Simulation summary

HfZrO4 (Pc), Cu migration by the interstitial mechanism, an ordered alloy, path: the lowest for long-range travel along one line, charge +2 / HSE (remark: a rival form or path lies close; the supercell may bias an open shell's anisotropy; not checked against measurements) / ΔP_min, lowest principal value of the transition-state elastic dipole tensor less the orientational average of the ground-state one (P > 0 for expansion) -5.4 eV / second-largest eigenvalue of the migration dipole tensor P_sad − ⟨P_gs⟩, ground state averaged over its orientations, positive sign for dilation -0.1 eV / max. principal value of the migration dipole tensor, transition state minus orientational average of the ground state (> 0 for expansion) 13.6 eV
surface reaction between Al(CH3)2* and MoO2Br2* giving Al(CH3)2Br* and MoO2Br* on molybdenum (321) / optB88-vdW//rev-vdW-DF2 (remark: this method puts whole depositions too far uphill) / energy of reaction with all species adsorbed separately 0.05 eV
gas-phase dissociative electron attachment e⁻ + Rh(Me-amd)(CO)2 → Rh(Me-amd)(CO)⁻ + CO, Me-amd: N,N'-dimethylacetamidinato / ωB97M-V//ωB97X-D3(BJ) (remark: not checked against measurements) / thermochemical threshold E_th(0 K) 0.97 eV
adsorbed TaI5 on bare Cu(111), intact molecule, surface coverage 1.14 nm^-2 / r2SCAN+rVV10 (remark: this method missed its lab check) / adsorption energy (negative if bound) -4.00 eV
CeMg2Si2-type As2BaPd2, structure optimized with r2SCAN / GGA-PBEsol / ballistic conductance per unit area across the (001) plane 0.293 ×10¹⁵ S/m² / ballistic conductance per unit area across the (100) plane 0.336 ×10¹⁵ S/m² / ballistic conductance per unit area across the (110) plane 0.410 ×10¹⁵ S/m² / ballistic conductance per unit area across the (101) plane 0.348 ×10¹⁵ S/m² / ballistic conductance per unit area across the (111) plane 0.385 ×10¹⁵ S/m²
amorphous Ga-Zn oxide (Ga:Zn = 1:2), Zn atom (bonded to 5 O at 2.00 to 2.17 Å), defect-free, quenched sample 2 / r2SCAN with semicore states (remark: such values missed their lab check; a learned potential made the glass) / ⁶⁷Zn NQCC (C_Q) 27.4 MHz
amorphous SiO2 with 4.1×10¹⁴ OH/cm², reaction Mo(CO)6 → Mo(CO)5* + CO at a full inhibitor layer of (dimethylamino)trimethylsilane (bound by SiMe3(NMe2) + H* → SiC3H9* + C2H7N; 2.8 per nm²), less one molecule per cell,, cell footprint 1.45 nm² / rev-vdW-DF2//r2SCAN+rVV10 (remark: not checked against measurements; one patch of a glass that a learned potential made; the slab has a lower form) / energy of the transition state with respect to the separated reactants 0.95 eV / energy barrier with respect to the adsorbed state 1.46 eV / E_TS(inhibited) − E_TS(uninhibited), each at its best site 0.43 eV / reaction energy from the separated reactants to the adsorbed products 0.71 eV / reaction energy to the fully separated products, referenced to the separated reactants 0.86 eV
amorphous InGaZnO4 quenched at 3 K/ps, O atom (bonded to 2 In, 1 Ga and 1 Zn at 1.91 to 2.35 Å), defect-free, melt-quenched sample 8 / r2SCAN with semicore states (remark: such values missed their lab check; a learned potential made the glass) / C_Q(¹⁷O) -2.88 MHz
Si (silicon), substitutional B neighboring an interstitial F atom (B_Si–F_i), charge 0, C1 but nearly Cs symmetry, local vibrational mode: the highest of 4, mainly a stretch of Si-B / RPBE at r2SCAN's lattice / ω_harm (64-site cell, 1 k-point) 675 cm^-1
WO(OH)Cl2(ads) → WO2Cl2(ads) + H(ads) on Si-terminated tetragonal WSi2(112) / harmonic transition-state theory on optB88-vdW//rev-vdW-DF2 (remark: the same calculation in rev-vdW-DF2 missed its lab check on barriers) / log10 of the reverse rate constant in s⁻¹ at 300 °C, per site at unit coverages -2.0
Mo atom inserted into amorphous MoN, geometry-optimized from the largest cavities, site average / PBEsol on r2SCAN geometries (remark: the same calculation in r2SCAN missed its lab check; a learned potential made the glass; some hops don't start from their lowest state; single hops understate the barrier to diffusion) / min E_m (single hop) 1.22 eV / solution energy at the saddle point of the lowest-barrier hop, relative to bulk Mo 1.24 eV
gas-phase reaction ZnCl(NHiPr) → ZnCl + NHiPr / a collision-limit estimate on CCSD(T)//PBE0-D3(BJ) (remark: not checked against measurements) / log10(k∞,max/s⁻¹) at 200 °C -18.5 / log10(k∞,max/s⁻¹) at 300 °C -12.0 / log10(k∞,max/s⁻¹) at 400 °C -7.4